* Na2SiTeO6 in R3, Cl substituting for O (4-fold site), 1 in 24: DFT-HSE06 a-axis length 5.044 Å, c 16.63 Å, change in average atomic volume 7.044 %
* AgBiSBr2 in Cmcm, orthorhombic, Cl(S), sublattice concentration 1/6: r2SCAN+D3(BJ) a-axis length 4.226 Å, lattice parameter b 13.65 Å, c 9.147 Å, mean dopant-site bond length (CN = 4) 2.826 Å, change in average atomic volume 1.701 %
* Zr2Ti3Ni2 in C2/m, monoclinic, Co(Ni), sublattice concentration 1/8: DFT-r2SCAN a-axis length 10.27 Å, lattice parameter b 3.962 Å, c 6.659 Å, mean dopant-site bond length (CN = 10) 2.702 Å, change in average atomic volume -0.284 %
* Y6C2PS3 in C2/m, monoclinic, N(C), sublattice concentration 1/6: DFT-r2SCAN a-axis length 6.588 Å, lattice parameter b 11.40 Å, c 6.738 Å, mean dopant-site bond length (CN = 6) 2.549 Å, change in average atomic volume -0.796 %
* stannite-type copper zinc germanium selenide, Li(Ge), sublattice concentration 1/4: DFT-r2SCAN a-axis length 5.524 Å, c 11.38 Å, mean dopant-site bond length (CN = 4) 2.431 Å, change in average atomic volume -0.297 %
* Ba2Pd6SiAs in R-3m, rhombohedral: DFT-r2SCAN a-axis length 6.712 Å, c 16.41 Å, ρ 7.905 g/cm3, avg. NN distance rNN 2.588 Å, minimum nearest-neighbour distance 2.415 Å
* gamma-Nb4N3 in I4/mmm, tetragonal, Cd(Nb) (5-fold site), sublattice concentration 1/20: DFT-r2SCAN a-axis length 4.415 Å, c 8.618 Å, mean dopant-site bond length (CN = 5) 2.418 Å, change in average atomic volume 0.893 %
* RuPt2Al4 in R-3m, rhombohedral: DFT-r2SCAN a-axis length 4.213 Å, c 20.60 Å, ρ 9.426 g/cm3, avg. NN distance rNN 2.541 Å, minimum nearest-neighbour distance 2.517 Å
* Zr3Au2Al in Fd-3m, Zn substituting for Au, 1 in 8: DFT-r2SCAN a-axis length 12.33 Å, mean dopant-site bond length (CN = 12) 2.879 Å, change in average atomic volume -0.700 %
* InAl2NAs2 in P1, triclinic: DFT-PBEsol a-axis length 3.726 Å, lattice parameter b 5.320 Å, c 6.616 Å, ρ 4.785 g/cm3, avg. NN distance rNN 2.153 Å, average nearest-neighbor distance for aluminum atoms 1.970 Å
* PdWP2 in P63/mmc, hexagonal, As(P), sublattice concentration 1/16: DFT-r2SCAN a-axis length 3.422 Å, c 12.01 Å, mean dopant-site bond length (CN = 6) 2.571 Å, change in average atomic volume 0.701 %
* Ir5Co9 in P3m1, trigonal, Mn(Co) (site 2 of 9), 3.7% Mn doping: DFT-PBEsol (remark: doubtful) a-axis length 2.615 Å, c 28.37 Å, mean dopant-site bond length (CN = 12) 2.584 Å, change in average atomic volume 0.034 %
* Hg2SnGeAs4 in Fmm2: DFT-r2SCAN a-axis length 8.388 Å, lattice parameter b 8.389 Å, c 12.30 Å, ρ 6.849 g/cm3, avg. NN distance rNN 2.540 Å, average bond length from Ge to its 4 closest atoms 2.478 Å
* IrIn3 in Cmcm, orthorhombic: DFT-r2SCAN a-axis length 3.986 Å, lattice parameter b 9.626 Å, c 8.716 Å
* arsenic selenide in C2/m, monoclinic, Co(As) (3-fold site), sublattice concentration 1/12: r2SCAN+rVV10 a-axis length 13.53 Å, lattice parameter b 3.702 Å, c 9.589 Å, mean dopant-site bond length (CN = 3) 2.356 Å, change in average atomic volume -1.183 %
* Fe2CoGe in F-43m, cubic, Mo(Ge), sublattice concentration 1/8: DFT-r2SCAN a-axis length 5.712 Å, mean dopant-site bond length (CN = 8) 2.478 Å, change in average atomic volume 1.196 %
* Pd4Ag5Sn3 in P3m1, trigonal, As(Sn) (next to 6 Ag and 6 Sn), sublattice concentration 1/12: DFT-r2SCAN a-axis length 3.087 Å, c 26.56 Å, mean dopant-site bond length (CN = 12) 3.050 Å, change in average atomic volume -0.843 %
* BaPdCuSb2 in P4/nmm, tetragonal: DFT-r2SCAN a-axis length 4.713 Å, c 10.88 Å, ρ 7.571 g/cm3, avg. NN distance rNN 2.875 Å, minimum nearest-neighbour distance 2.712 Å
* Ga3AlP2As2 in Fmm2, orthorhombic, Sn(P), sublattice concentration 1/8: DFT-r2SCAN a-axis length 7.941 Å, lattice parameter b 7.892 Å, c 11.25 Å, mean dopant-site bond length (CN = 4) 2.581 Å, change in average atomic volume 2.402 %
* Fr2CdSe2 in Ibam, orthorhombic, Ga(Cd), sublattice concentration 1/6: DFT-r2SCAN a-axis length 7.735 Å, lattice parameter b 14.87 Å, c 7.067 Å, mean dopant-site bond length (CN = 4) 2.658 Å, change in average atomic volume -0.145 %
* WSSe in Pnnm: r2SCAN+D3(BJ) a-axis length 5.587 Å, lattice parameter b 12.81 Å, c 3.234 Å, ρ 8.464 g/cm3, avg. NN distance rNN 2.443 Å, average interlayer distance d 6.404 Å
* AuCu5Sn4Bi2 in P3m1, trigonal, Si(Bi) (next to 6 Cu), sublattice concentration 1/6: DFT-r2SCAN a-axis length 4.231 Å, c 15.42 Å, mean dopant-site bond length (CN = 6) 2.493 Å, change in average atomic volume -1.973 %
* ordered PbSe0.5Te0.5 in P4/mmm, tetragonal: DFT-r2SCAN a-axis length 4.514 Å, c 19.02 Å
* Fe2AlB2 in Cmmm, orthorhombic, Mn(Fe), sublattice concentration 1/10: DFT-PBEsol a-axis length 2.889 Å, lattice parameter b 10.99 Å, c 2.798 Å, mean dopant-site bond length (CN = 6) 2.118 Å, change in average atomic volume 0.079 %
* Mg2AgInSe4 in Cm, monoclinic: DFT-HSE06 a-axis length 15.55 Å, lattice parameter b 4.262 Å, c 7.417 Å, ρ 4.466 g/cm3, avg. NN distance rNN 2.569 Å, ∠(a, c) of the conventional cell 117.4 deg
* CoNi2Al4 in C2/m, monoclinic: DFT-r2SCAN a-axis length 6.928 Å, lattice parameter b 3.998 Å, c 6.863 Å, ρ 5.273 g/cm3, avg. NN distance rNN 2.423 Å, average bond length from Co to its 14 closest atoms 2.603 Å
* YRh2GaSi in P4/nmm, tetragonal: DFT-r2SCAN a-axis length 4.085 Å, c 10.14 Å, ρ 7.702 g/cm3, avg. NN distance rNN 2.537 Å, minimum nearest-neighbour distance 2.340 Å
* TiMo3Se2Te6 in P3m1, trigonal, Cl(Te) (site 1 of 6), sublattice concentration 1/18: r2SCAN+rVV10 a-axis length 3.520 Å, c 27.48 Å, mean dopant-site bond length (CN = 3) 2.492 Å, change in average atomic volume -1.098 %
* MgRh4Al3 in P4/mmm, tetragonal: DFT-r2SCAN a-axis length 4.234 Å, c 6.007 Å
* Ca2Zn7Al in P-4m2, tetragonal: DFT-r2SCAN a-axis length 4.107 Å, c 11.03 Å
* Ca3SiO in Imma, orthorhombic, Hf(Ca) (10-fold site), sublattice concentration 1/18: DFT-r2SCAN a-axis length 6.612 Å, lattice parameter b 9.375 Å, c 6.610 Å, mean dopant-site bond length (CN = 2) 2.135 Å, change in average atomic volume -1.256 %
* sillimanite (Al2SiO5), Sb(Al) (4-fold site), sublattice concentration 1/8: DFT-HSE06 a-axis length 7.521 Å, lattice parameter b 5.750 Å, c 7.819 Å, mean dopant-site bond length (CN = 4) 2.065 Å, change in average atomic volume 1.715 %